We ran r2SCAN+rVV10 on a-InSiOx (In:Si = 70:30) (remark: a learned potential made the glass) and found that its density d is 5.51 g cm⁻³.
When amorphous Co–W–B alloy (56 at.% Co, 13 at.% W and 31 at.% B) is calculated with r²SCAN (remark: a learned potential made the glass), the volumetric mass density is 10.301 g cm⁻³, the average coordination number is 11.76, the mean bond distance is 2.395 Å and the ΔE_form is 0.015 eV/atom.